Simulation summary

one Rh atom on a free-standing h-BN monolayer with a four-atom vacancy (one N atom plus its three nearest neighbors removed), adsorbed state, 68-atom supercell of the sheet / r²SCAN+rVV10 / highest filled level relative to the vacuum (on the atom's side): -5.98 eV / lowest empty level relative to the vacuum (on the atom's side): -5.06 eV
one indium atom on an unsupported, defect-free monolayer of 1T-HfS2, adsorbed state, 48-atom supercell of the sheet / r²SCAN+rVV10 (remark: the spin state depends on the k-mesh) / highest filled level relative to the vacuum (on the atom's side): -4.69 eV / lowest empty level relative to the vacuum (on the atom's side): -4.62 eV
lone Cu atom on a substrate-free pristine 1H-WSe2 single layer, adsorbed state, 81-atom supercell of the sheet / r²SCAN+rVV10 / highest filled level relative to the vacuum (on the atom's side): -4.13 eV / lowest empty level relative to the vacuum (on the atom's side): -3.69 eV
In adatom on free-standing single-layer hexagonal BN with a four-atom vacancy (one N plus its three nearest neighbours) whose 6 rim atoms are singly H-terminated, adsorbed state, 74-atom supercell of the sheet / r²SCAN+rVV10 / highest filled level relative to the vacuum (on the atom's side): -3.31 eV / lowest empty level relative to the vacuum (on the atom's side): -2.38 eV
single Sn atom on free-standing ML 1H-MoS2 with one empty S column, adsorbed state, 79-atom supercell of the sheet / HSE06+rVV10 on r²SCAN+rVV10 geometries / highest filled level relative to the vacuum (on the atom's side): -5.79 eV / lowest empty level relative to the vacuum (on the atom's side): -4.75 eV
one Hf atom on free-standing 1L 1H-MoS2 with a 21.8°-misoriented 5-7 tilt boundary with Mo-Mo bonds, adsorbed state, 120-atom supercell of the sheet / r²SCAN+rVV10 (remark: the cell has a second, opposite boundary) / highest filled level relative to the vacuum (on the atom's side): -5.27 eV / lowest empty level relative to the vacuum (on the atom's side): -4.99 eV
single Bi atom on freestanding monolayer 1H-MoS2 with an O_S substitutional defect in the upper face, adsorbed from above, 81-atom sheet supercell / r²SCAN+rVV10 / highest filled level relative to the vacuum (on the atom's side): -5.20 eV / lowest empty level relative to the vacuum (on the atom's side): -4.39 eV
free-standing monolayer 1H-MoS2 with a vacancy of one Mo and three of its S neighbours (cut from the upper face), in a periodic sheet of 77 atoms / HSE06+rVV10 on r²SCAN+rVV10 geometries / highest filled level relative to the vacuum (upper face): -6.18 eV / lowest empty level relative to the vacuum (upper face): -4.74 eV
one zirconium atom on an unsupported, defect-free monolayer of 1T-SnS2, adsorbed state, 48-atom supercell of the sheet / HSE06+rVV10 on r²SCAN+rVV10 geometries (remark: the spin state depends on the k-mesh) / highest filled level relative to the vacuum (on the atom's side): -4.92 eV / lowest empty level relative to the vacuum (on the atom's side): -4.63 eV
lone In atom on a substrate-free pristine 1H-WSe2 single layer, adsorbed state, 81-atom supercell of the sheet / HSE06+rVV10 on r²SCAN+rVV10 geometries (remark: the spin state depends on the k-mesh) / highest filled level relative to the vacuum (on the atom's side): -3.46 eV / lowest empty level relative to the vacuum (on the atom's side): -3.15 eV
one Y atom on a free-standing 1H-WS2 monolayer with an S tetravacancy, two adjacent sites vacant in both the top and bottom faces, adsorbed state, 77-atom supercell of the sheet / HSE06+rVV10 on r²SCAN+rVV10 geometries / highest filled level relative to the vacuum (on the atom's side): -4.90 eV / lowest empty level relative to the vacuum (on the atom's side): -4.11 eV
one ruthenium atom on an unsupported, defect-free monolayer of 1T-HfSe2, adsorbed state, 48-atom supercell of the sheet / HSE06+rVV10 on r²SCAN+rVV10 geometries / highest filled level relative to the vacuum (on the atom's side): -5.81 eV / lowest empty level relative to the vacuum (on the atom's side): -4.62 eV
single Ru atom on unsupported 1H-phase MoS2 monolayer with a Mo vacancy and three of the S atoms bonded to it also missing, cut from the upper face, adsorbed from above, 77-atom sheet supercell / HSE06+rVV10 on r²SCAN+rVV10 geometries / highest filled level relative to the vacuum (on the atom's side): -6.11 eV / lowest empty level relative to the vacuum (on the atom's side): -5.15 eV
Nb adatom on a free-standing GaS monolayer containing a single top-layer S vacancy, adsorbed from above, 63-atom sheet supercell / r²SCAN+rVV10 / highest filled level relative to the vacuum (on the atom's side): -5.41 eV / lowest empty level relative to the vacuum (on the atom's side): -4.07 eV
one Ta atom on free-standing pristine monolayer 1H-MoS2, where it lands, in a periodic sheet of 81 atoms / r²SCAN+rVV10 / highest filled level relative to the vacuum (on the atom's side): -4.99 eV / lowest empty level relative to the vacuum (on the atom's side): -4.31 eV
lone Ru atom on a substrate-free pristine 1H-MoSe2 single layer, adsorbed state, 81-atom supercell of the sheet / HSE06+rVV10 on r²SCAN+rVV10 geometries / highest filled level relative to the vacuum (on the atom's side): -5.24 eV / lowest empty level relative to the vacuum (on the atom's side): -3.85 eV
one Zr atom on free-standing monolayer 1H-MoS2 with a vacancy of one Mo and three of its S neighbours (cut from the upper face), where it lands from above, in a periodic sheet of 77 atoms / HSE06+rVV10 on r²SCAN+rVV10 geometries / highest filled level relative to the vacuum (on the atom's side): -6.17 eV / lowest empty level relative to the vacuum (on the atom's side): -5.55 eV
Pt adatom on free-standing 1H-phase MoS2 monolayer with three missing S columns about a single ring, adsorbed state, 75-atom supercell of the sheet / HSE06+rVV10 on r²SCAN+rVV10 geometries / highest filled level relative to the vacuum (on the atom's side): -6.01 eV / lowest empty level relative to the vacuum (on the atom's side): -5.12 eV
single Zn atom on unsupported 1H-phase MoS2 monolayer with a Mo vacancy and three of the S atoms bonded to it also missing, cut from the upper face, adsorbed from above, 77-atom sheet supercell / HSE06+rVV10 on r²SCAN+rVV10 geometries / highest filled level relative to the vacuum (on the atom's side): -6.16 eV / lowest empty level relative to the vacuum (on the atom's side): -5.11 eV
one Na atom on free-standing monolayer 1H-MoS2 with a 21.8° tilt boundary of pentagons and heptagons, with Mo-Mo bonds, where it lands, in a periodic sheet of 120 atoms / r²SCAN+rVV10 (remark: the cell has a second, opposite boundary) / highest filled level relative to the vacuum (on the atom's side): -5.12 eV / lowest empty level relative to the vacuum (on the atom's side): -4.93 eV
one Pt atom on free-standing pristine monolayer h-BN, at 2% biaxial tension, where it lands, in a periodic sheet of 72 atoms / HSE06+rVV10 on r²SCAN+rVV10 geometries / highest filled level relative to the vacuum (on the atom's side): -5.86 eV / lowest empty level relative to the vacuum (on the atom's side): -2.93 eV
single Fe atom on freestanding monolayer 1H-MoS2 with an O_S substitutional defect in the upper face, adsorbed from above, 81-atom sheet supercell / r²SCAN+rVV10 / highest filled level relative to the vacuum (on the atom's side): -4.60 eV / lowest empty level relative to the vacuum (on the atom's side): -4.19 eV
single Ag atom on freestanding monolayer 1H-MoSe2 with an O_Se substitutional defect in the upper face, adsorbed from above, 81-atom sheet supercell / HSE06+rVV10 on r²SCAN+rVV10 geometries / highest filled level relative to the vacuum (on the atom's side): -4.47 eV / lowest empty level relative to the vacuum (on the atom's side): -3.88 eV
single hafnium adatom on suspended monolayer GaS without defects, adsorbed state, 64-atom supercell of the sheet / r²SCAN+rVV10 / highest filled level relative to the vacuum (on the atom's side): -4.03 eV / lowest empty level relative to the vacuum (on the atom's side): -3.54 eV
one Pt atom on free-standing monolayer 1H-MoSe2 with two neighbouring empty Se columns, where it lands, in a periodic sheet of 77 atoms / r²SCAN+rVV10 / highest filled level relative to the vacuum (on the atom's side): -5.36 eV / lowest empty level relative to the vacuum (on the atom's side): -4.82 eV
single antimony adatom on suspended monolayer InSe without defects, adsorbed state, 64-atom supercell of the sheet / r²SCAN+rVV10 / highest filled level relative to the vacuum (on the atom's side): -5.49 eV / lowest empty level relative to the vacuum (on the atom's side): -4.20 eV
Ir adatom on free-standing single-layer hexagonal BN with a four-atom vacancy (one N plus its three nearest neighbours) whose 6 rim atoms are singly H-terminated, adsorbed state, 74-atom supercell of the sheet / HSE06+rVV10 on r²SCAN+rVV10 geometries / highest filled level relative to the vacuum (on the atom's side): -5.45 eV / lowest empty level relative to the vacuum (on the atom's side): -3.13 eV
1T-SnS2 monolayer, free-standing, with one top-side S point vacancy and one Au atom, adsorbed from above, 47-atom sheet supercell / HSE06+rVV10 on r²SCAN+rVV10 geometries (remark: the spin state depends on the k-mesh) / highest filled level relative to the vacuum (on the atom's side): -5.19 eV / lowest empty level relative to the vacuum (on the atom's side): -4.88 eV
one iridium atom on an unsupported, defect-free monolayer of 1T-PtS2, adsorbed state, 48-atom supercell of the sheet / HSE06+rVV10 on r²SCAN+rVV10 geometries / highest filled level relative to the vacuum (on the atom's side): -5.83 eV / lowest empty level relative to the vacuum (on the atom's side): -4.85 eV
1T-HfS2 monolayer, free-standing, with one top-side S point vacancy and one Fe atom, adsorbed from above, 47-atom sheet supercell / HSE06+rVV10 on r²SCAN+rVV10 geometries / highest filled level relative to the vacuum (on the atom's side): -5.31 eV / lowest empty level relative to the vacuum (on the atom's side): -4.69 eV
Sr adatom on free-standing 1H-MoS2 monolayer with a MoS_6 vacancy, one Mo removed with all six nearest S, adsorbed state, 74-atom supercell of the sheet / HSE06+rVV10 on r²SCAN+rVV10 geometries / highest filled level relative to the vacuum (on the atom's side): -5.70 eV / lowest empty level relative to the vacuum (on the atom's side): -4.89 eV
free-standing monolayer h-BN with a four-atom hole (one N and its three neighbours) whose 6 rim atoms are replaced by O, simulation cell: periodic layer of 68 atoms / HSE06+rVV10 on r²SCAN+rVV10 geometries / highest filled level relative to the vacuum: -6.80 eV / lowest empty level relative to the vacuum: -1.04 eV